First-principles data

Within r2SCAN with HSE06 band edges, B on Si's site in Al2SiO5 (space group Pnnm) is found to have a unpaired electrons (charge +1) of 0.00, a unpaired electrons (charge 0) of 1 and a unpaired electrons (charge -1) of 0.00.